Relaxed structures from a DFT study of these cases:
- the reaction C4H9S* + H* → BuSH at a full inhibitor layer of butanethiol (bound by BuSH + NH2* → C4H9S* + NH3; 3.8 per nm²) on aminated monoclinic HfO2(001), with 3.8 bridging NH2 and 3.8 bridging OH per nm²
- the reaction C4H9S* → C4H8 + S* + H* at a full inhibitor layer of butanethiol (bound by BuSH + NH2* → C4H9S* + NH3; 3.8 per nm²) on aminated monoclinic HfO2(001), with 3.8 bridging NH2 and 3.8 bridging OH per nm²

They can include metastable forms and reference structures, such as a clean host or a free molecule. Learned potentials proposed many of the starting structures, and made any amorphous part.

A slab (C16H52Hf32N4O64S4), relaxed in r2SCAN+rVV10 with the first 40 atoms held:
172
Lattice="10.179 0 0 0 10.3684 0 0 0 32.5" pbc="T T F"
H 9.373 1.047 6
H 4.284 1.05 6.001
H 4.287 6.232 6
H 9.374 6.232 6.001
H 3.098 2.048 6.49
H 8.188 2.046 6.488
H 3.101 7.231 6.486
H 8.187 7.23 6.488
N 3.767 1.36 6.815
N 8.857 1.359 6.814
N 3.769 6.543 6.813
N 8.856 6.543 6.815
O 4.429 3.962 7.258
O 9.518 3.962 7.258
O 4.428 9.146 7.258
O 9.518 9.146 7.258
H 0.518 0.019 7.366
H 5.608 0.019 7.366
H 0.519 5.203 7.366
H 5.607 5.203 7.37
O 1.145 0.739 7.639
O 6.234 0.739 7.64
O 1.146 5.925 7.638
O 6.234 5.923 7.642
Hf 2.993 4.974 8.156
Hf 8.082 4.974 8.157
Hf 2.992 10.159 8.157
Hf 8.082 10.158 8.157
Hf 5.071 2.413 8.383
Hf 10.161 2.412 8.382
Hf 5.071 7.597 8.383
Hf 10.16 7.596 8.383
O 1.775 3.385 8.637
O 6.864 3.384 8.637
O 1.775 8.568 8.637
O 6.864 8.569 8.637
O 3.574 1.24 9.471
O 8.664 1.239 9.47
O 3.574 6.424 9.47
O 8.663 6.423 9.471
O 4.038 3.896 9.779
O 9.128 3.895 9.779
O 4.038 9.08 9.779
O 9.128 9.08 9.779
O 0.783 1.692 10.325
O 5.872 1.692 10.325
O 0.783 6.876 10.325
O 5.872 6.878 10.326
Hf 2.461 2.779 10.659
Hf 7.551 2.779 10.659
Hf 2.461 7.963 10.658
Hf 7.551 7.963 10.659
Hf 4.7 0.225 11.108
Hf 9.79 0.225 11.108
Hf 4.701 5.409 11.108
Hf 9.79 5.408 11.108
O 1.326 4.306 11.368
O 6.416 4.306 11.368
O 1.326 9.49 11.368
O 6.416 9.49 11.369
O 3.136 1.343 12.043
O 8.226 1.343 12.043
O 3.136 6.527 12.042
O 8.225 6.527 12.043
O 3.626 3.855 12.351
O 8.715 3.855 12.351
O 3.626 9.039 12.351
O 8.715 9.039 12.351
O 0.348 0.87 13.004
O 5.437 0.87 13.005
O 0.348 6.054 13.004
O 5.437 6.054 13.005
Hf 2.057 4.95 13.283
Hf 7.146 4.95 13.283
Hf 2.057 10.134 13.283
Hf 7.146 10.134 13.283
Hf 4.291 2.396 13.708
Hf 9.38 2.396 13.708
Hf 4.291 7.58 13.708
Hf 9.38 7.58 13.708
O 0.913 3.449 14.016
O 6.002 3.449 14.017
O 0.913 8.633 14.016
O 6.002 8.633 14.017
O 2.729 1.274 14.6
O 7.818 1.274 14.6
O 2.729 6.458 14.6
O 7.818 6.458 14.6
O 3.194 3.933 14.968
O 8.283 3.933 14.968
O 3.194 9.117 14.968
O 8.283 9.117 14.968
O 4.979 1.79 15.696
O 10.069 1.79 15.695
O 4.979 6.974 15.696
O 10.068 6.974 15.695
Hf 1.674 2.73 15.979
Hf 6.763 2.73 15.979
Hf 1.674 7.915 15.979
Hf 6.763 7.914 15.979
Hf 3.797 0.219 16.248
Hf 8.887 0.22 16.248
Hf 3.797 5.404 16.249
Hf 8.887 5.403 16.248
O 0.562 4.446 16.622
O 5.651 4.445 16.623
O 0.562 9.63 16.622
O 5.651 9.629 16.623
H 1.163 5.144 17
H 6.253 5.144 17
H 1.163 10.328 17
H 6.253 10.328 17
O 2.29 1.2 17.092
O 7.379 1.199 17.092
O 2.29 6.384 17.092
O 7.379 6.383 17.092
H 4.866 2.321 18.039
H 9.958 2.321 18.033
H 4.866 7.504 18.04
H 9.956 7.503 18.034
S 2.996 3.857 18.166
S 8.089 3.856 18.167
S 2.996 9.041 18.166
S 8.088 9.04 18.167
C 4.178 2.64 18.827
C 9.268 2.634 18.822
C 4.178 7.825 18.828
C 9.268 7.819 18.823
H 3.587 1.772 19.127
H 8.675 1.764 19.113
H 8.675 6.949 19.117
H 3.587 6.957 19.129
H 0.488 4.026 19.668
H 5.575 4.043 19.657
H 0.489 9.213 19.663
H 5.575 9.229 19.654
H 1.446 1.721 19.792
H 6.543 1.747 19.81
H 1.446 6.908 19.795
H 6.543 6.932 19.811
C 4.97 3.196 19.995
C 10.06 3.177 19.996
C 4.971 8.382 19.994
C 10.06 8.365 19.994
C 0.789 2.101 20.583
C 5.881 2.131 20.595
C 0.79 7.291 20.585
C 5.882 7.319 20.596
H 9.373 3.547 20.763
H 4.283 3.574 20.758
H 9.374 8.737 20.761
H 4.284 8.762 20.757
H 0.181 1.25 20.912
H 5.277 1.279 20.93
H 0.183 6.441 20.918
H 5.279 6.468 20.934
H 2.18 3.515 21.441
H 7.26 3.562 21.444
H 2.181 8.709 21.435
H 7.261 8.753 21.438
C 1.616 2.631 21.746
C 1.617 7.826 21.745
C 6.701 2.676 21.755
C 6.703 7.868 21.754
H 2.325 1.885 22.112
H 7.414 1.939 22.13
H 2.327 7.082 22.114
H 7.417 7.132 22.131
H 0.974 2.922 22.582
H 6.054 2.971 22.586
H 0.977 8.122 22.579
H 6.058 8.166 22.584

A slab (C12H42Hf32N4O64S3), relaxed in r2SCAN+rVV10 with the first 40 atoms held:
157
Lattice="10.179 0 0 0 10.3684 0 0 0 32.5" pbc="T T F"
H 9.373 1.047 6
H 4.284 1.05 6.001
H 4.287 6.232 6
H 9.374 6.232 6.001
H 3.098 2.048 6.49
H 8.188 2.046 6.488
H 3.101 7.231 6.486
H 8.187 7.23 6.488
N 3.767 1.36 6.815
N 8.857 1.359 6.814
N 3.769 6.543 6.813
N 8.856 6.543 6.815
O 4.429 3.962 7.258
O 9.518 3.962 7.258
O 4.428 9.146 7.258
O 9.518 9.146 7.258
H 0.518 0.019 7.366
H 5.608 0.019 7.366
H 0.519 5.203 7.366
H 5.607 5.203 7.37
O 1.145 0.739 7.639
O 6.234 0.739 7.64
O 1.146 5.925 7.638
O 6.234 5.923 7.642
Hf 2.993 4.974 8.156
Hf 8.082 4.974 8.157
Hf 2.992 10.159 8.157
Hf 8.082 10.158 8.157
Hf 5.071 2.413 8.383
Hf 10.161 2.412 8.382
Hf 5.071 7.597 8.383
Hf 10.16 7.596 8.383
O 1.775 3.385 8.637
O 6.864 3.384 8.637
O 1.775 8.568 8.637
O 6.864 8.569 8.637
O 3.574 1.24 9.471
O 8.664 1.239 9.47
O 3.574 6.424 9.47
O 8.663 6.423 9.471
O 4.034 3.896 9.788
O 9.127 3.893 9.785
O 4.036 9.077 9.787
O 9.124 9.078 9.782
O 0.792 1.68 10.297
O 5.883 1.679 10.32
O 0.795 6.857 10.311
O 5.877 6.868 10.31
Hf 2.451 2.784 10.656
Hf 7.551 2.78 10.667
Hf 2.459 7.96 10.664
Hf 7.548 7.958 10.654
Hf 4.703 0.226 11.111
Hf 9.79 0.236 11.104
Hf 4.699 5.418 11.111
Hf 9.791 5.411 11.113
O 1.299 4.273 11.412
O 6.413 4.305 11.369
O 1.316 9.474 11.374
O 6.398 9.458 11.399
O 3.143 1.354 12.029
O 3.139 6.529 12.049
O 8.233 6.536 12.036
O 8.226 1.345 12.056
O 3.603 3.87 12.375
O 8.713 3.864 12.37
O 3.63 9.04 12.381
O 8.716 9.061 12.361
O 0.396 0.939 12.944
O 5.441 0.884 12.997
O 0.375 6.106 12.981
O 5.467 6.096 12.977
Hf 2.054 4.966 13.316
Hf 7.149 4.96 13.279
Hf 2.059 10.136 13.288
Hf 7.124 10.108 13.304
Hf 4.236 2.38 13.697
Hf 9.385 2.375 13.727
Hf 4.301 7.571 13.74
Hf 9.404 7.619 13.699
O 5.94 3.491 13.99
O 0.818 3.578 14.139
O 5.993 8.646 14.108
O 0.911 8.689 14.059
O 2.747 1.224 14.583
O 7.779 1.243 14.619
O 2.765 6.448 14.616
O 7.868 6.469 14.583
O 3.151 3.908 15.035
O 8.237 3.91 14.989
O 3.215 9.081 15.025
O 8.295 9.102 15.003
O 10.128 1.646 15.588
O 10.16 6.943 15.646
O 4.989 1.737 15.651
O 5.098 6.842 15.7
Hf 6.693 2.721 15.877
Hf 6.853 7.806 15.998
Hf 1.709 7.947 16.032
Hf 1.545 2.84 16.108
Hf 9.091 5.364 16.172
Hf 3.767 0.246 16.262
Hf 8.84 0.281 16.292
Hf 3.822 5.373 16.311
O 5.665 9.558 16.641
O 0.493 9.607 16.717
O 5.753 4.359 16.773
O 0.247 4.137 16.886
O 2.276 1.238 17.088
H 6.4 5.068 17.059
O 7.593 6.199 17.13
O 2.428 6.482 17.107
H 1.104 10.312 17.055
O 7.708 1.664 17.173
H 5.878 9.704 17.576
H 4.728 2.246 17.981
H 4.857 7.564 18.092
S 7.96 9.01 18.149
H 9.919 7.6 18.216
S 2.986 3.917 18.252
S 3.028 9.142 18.258
C 4.168 2.65 18.83
C 4.161 7.859 18.885
C 9.22 7.98 18.966
H 3.541 6.991 19.113
H 3.564 1.839 19.241
H 5.727 4.005 19.416
H 8.684 7.127 19.386
H 6.587 1.628 19.483
H 0.358 9.563 19.571
H 6.463 6.832 19.803
C 5.149 3.186 19.858
H 5.555 9.18 19.874
C 9.966 8.754 20.037
H 1.435 7.381 20.122
C 4.935 8.309 20.111
C 6.098 2.093 20.346
C 5.823 7.18 20.624
H 4.597 3.612 20.702
H 9.248 9.221 20.718
H 5.518 1.307 20.843
H 7.771 3.393 20.798
C 0.733 7.852 20.819
H 5.197 6.326 20.904
H 4.235 8.623 20.891
C 7.162 2.632 21.293
H 0.164 7.037 21.28
H 2.059 9.444 21.437
H 7.308 8.462 21.536
H 7.833 1.841 21.632
C 6.681 7.609 21.806
C 1.493 8.625 21.887
H 7.334 6.802 22.144
H 6.71 3.09 22.177
H 2.193 7.984 22.427
H 0.806 9.06 22.618
H 6.059 7.913 22.651

A slab (C12H44Hf32N4O64S4), relaxed in r2SCAN+rVV10 with the first 40 atoms held:
160
Lattice="10.179 0 0 0 10.3684 0 0 0 32.5" pbc="T T F"
H 9.373 1.047 6
H 4.284 1.05 6.001
H 4.287 6.232 6
H 9.374 6.232 6.001
H 3.098 2.048 6.49
H 8.188 2.046 6.488
H 3.101 7.231 6.486
H 8.187 7.23 6.488
N 3.767 1.36 6.815
N 8.857 1.359 6.814
N 3.769 6.543 6.813
N 8.856 6.543 6.815
O 4.429 3.962 7.258
O 9.518 3.962 7.258
O 4.428 9.146 7.258
O 9.518 9.146 7.258
H 0.518 0.019 7.366
H 5.608 0.019 7.366
H 0.519 5.203 7.366
H 5.607 5.203 7.37
O 1.145 0.739 7.639
O 6.234 0.739 7.64
O 1.146 5.925 7.638
O 6.234 5.923 7.642
Hf 2.993 4.974 8.156
Hf 8.082 4.974 8.157
Hf 2.992 10.159 8.157
Hf 8.082 10.158 8.157
Hf 5.071 2.413 8.383
Hf 10.161 2.412 8.382
Hf 5.071 7.597 8.383
Hf 10.16 7.596 8.383
O 1.775 3.385 8.637
O 6.864 3.384 8.637
O 1.775 8.568 8.637
O 6.864 8.569 8.637
O 3.574 1.24 9.471
O 8.664 1.239 9.47
O 3.574 6.424 9.47
O 8.663 6.423 9.471
O 4.038 3.895 9.778
O 9.127 3.895 9.782
O 4.035 9.08 9.783
O 9.129 9.079 9.774
O 0.789 1.684 10.316
O 5.873 1.688 10.326
O 0.786 6.871 10.319
O 5.875 6.873 10.318
Hf 2.459 2.78 10.658
Hf 7.55 2.779 10.66
Hf 2.461 7.961 10.661
Hf 7.552 7.963 10.657
Hf 4.698 0.225 11.114
Hf 9.789 0.224 11.105
Hf 4.704 5.409 11.105
Hf 9.787 5.413 11.109
O 1.318 4.3 11.374
O 6.417 4.302 11.372
O 1.315 9.474 11.385
O 6.404 9.479 11.375
O 8.223 1.34 12.046
O 3.137 6.52 12.042
O 8.226 6.526 12.038
O 3.128 1.345 12.05
O 3.624 3.856 12.347
O 8.717 9.038 12.334
O 8.713 3.852 12.362
O 3.616 9.038 12.361
O 0.355 0.888 12.986
O 5.43 0.879 13.007
O 0.361 6.083 12.994
O 5.452 6.069 12.99
Hf 2.054 4.96 13.275
Hf 7.156 4.958 13.284
Hf 2.058 10.148 13.284
Hf 7.141 10.127 13.286
Hf 4.292 2.404 13.712
Hf 9.353 2.371 13.716
Hf 4.299 7.57 13.719
Hf 9.389 7.603 13.716
O 0.887 3.456 14.019
O 5.983 3.482 14.029
O 5.972 8.661 14.045
O 0.901 8.692 14.081
O 2.727 1.278 14.63
O 7.777 1.278 14.604
O 2.711 6.472 14.6
O 7.844 6.471 14.585
O 3.174 3.947 14.943
O 8.271 9.129 14.908
O 8.283 3.934 14.989
O 3.208 9.127 14.985
O 10.094 1.718 15.674
O 4.956 1.795 15.708
O 4.976 6.943 15.68
O 10.084 6.963 15.705
Hf 1.635 2.749 15.916
Hf 6.737 2.784 16.008
Hf 1.68 7.904 15.994
Hf 6.812 7.88 15.976
Hf 3.854 0.179 16.245
Hf 8.777 0.219 16.278
Hf 3.794 5.395 16.252
Hf 8.896 5.401 16.27
O 0.592 4.444 16.581
O 5.629 9.576 16.629
O 5.592 4.416 16.697
O 0.5 9.552 16.791
H 1.18 5.142 16.986
H 6.248 5.155 16.975
O 7.273 6.242 17.03
O 2.209 1.125 17.127
O 7.413 1.344 17.12
O 2.293 6.382 17.105
H 1.5 0.436 17.227
H 6.187 9.933 17.354
H 0.053 9.133 17.573
H 4.831 2.238 18.045
H 10.019 2.399 18.036
H 4.876 7.484 18.038
S 8.133 8.877 17.978
S 2.94 3.765 18.107
S 8.179 3.955 18.245
S 3.026 9.039 18.183
C 4.146 2.599 18.818
C 9.319 2.666 18.834
C 4.215 7.824 18.841
H 8.705 1.787 19.045
H 3.569 1.747 19.186
H 3.613 6.973 19.167
H 5.536 4.068 19.54
H 5.642 9.231 19.62
H 1.432 1.594 19.742
H 6.581 6.9 19.728
H 0.555 3.943 19.831
H 6.551 1.82 19.854
C 4.943 3.24 19.939
C 5.047 8.384 19.979
C 10.099 3.083 20.066
C 5.987 7.323 20.545
C 0.783 1.926 20.561
C 5.868 2.23 20.607
H 4.255 3.663 20.678
H 0.14 1.072 20.804
H 4.384 8.765 20.764
H 9.407 3.398 20.852
H 5.279 1.385 20.982
H 5.396 6.501 20.965
H 7.541 8.682 21.174
H 7.213 3.73 21.388
H 2.255 3.17 21.543
C 6.918 7.895 21.604
C 6.657 2.86 21.745
C 1.627 2.304 21.768
H 7.578 7.127 22.008
H 2.28 1.485 22.076
H 7.367 2.155 22.182
H 6.355 8.326 22.436
H 5.99 3.199 22.541
H 0.997 2.57 22.62
